Computed values

Ba2ReO5 (Pnma), (100) surface, terminated by BaO2 (out of BaReO2), with O, Re (out of BaReO2) and BaO beneath, from the bulk band edges; HSE06; electron affinity 2.04 eV
C22H18CoN2O10 (P-1); HSE06; theoretical layer band gap 2.61 eV
2H-tungsten diselenide (P63/mmc), P_Se-V_W complex; r2SCAN (remark: P_Se–v_W(-3) may not be converged; P_Se–v_W can rearrange into a lower defect); transition level above valence band (-2/-3) 1.18 eV
Sb4Se3S3 (P21/m), S vacancy, site 2e at 0.06 0.25 0.88, in the growth that favours it most; r²SCAN+rVV10 with HSE06 band edges (remark: further charges may be stable); formation energy with Fermi level at valence band top (charge +2) -0.90 eV; formation energy with Fermi level at valence band top (charge +1) 0.23 eV; formation energy with Fermi level at valence band top (charge 0) 1.28 eV; formation energy with Fermi level at valence band top (charge -1) 2.37 eV; formation energy with Fermi level at valence band top (charge -2) 3.43 eV